First-principles data

| Crystal | System | Method | Remark | Result |
|---|---|---|---|---|
| CCHCHCHCC/Ru(0001) | - | RPBE//rev-vdW-DF2 | the same calculation in rev-vdW-DF2 missed its lab check | formation energy (against CH4(g) and H2(g)) 7.75 eV |
| CH3C(C)N on Al-terminated Al3Ta(110) | - | RPBE//rev-vdW-DF2 | the same calculation in rev-vdW-DF2 missed its lab check | formation energy (against CH4(g), NH3(g) and H2(g)) 4.22 eV |
| SiH3SiH2 adsorbed on Mo(110) precovered with 8.0 O per nm² | 1.12 nm² cell | optB88-vdW//rev-vdW-DF2 | the same calculation in rev-vdW-DF2 missed its lab check on clean surfaces; the layer rearranges into a higher form than its reference, and a lower one may exist; an adsorbate has partly split | formation energy (against SiH4(g) and H2(g)) -1.65 eV; change in adsorption energy from the clean surface (positive if weaker) 0.45 eV |
| F on O's site in amorphous InGaZnO4 | at an O site originally bonded to Ga at 1.84 Å, Zn at 1.96 Å, In at 2.19 Å, Fermi level at the conduction band minimum, against ½F2 and ½O2 | HSE06 (relaxed in HSE06) | a learned potential made the glass; not checked against measurements; one site in one model | formation energy (charge +1) -0.96 eV; formation energy (charge -1) 1.52 eV |